tetragonal ordered Zn₀.₅Cd₀.₅Se in No. 123
functional: BEEF-vdW
density of electronic states g(E) within roughly 0.2 eV on either side of the Fermi level: 0.370 states/eV per atom
mean Fermi speed: 3.469 10⁵ m/s

cubic GaZr₄N₃ in No. 221
functional: MACE-MPA-0 (machine-learned potential)
bulk modulus K: 178 GPa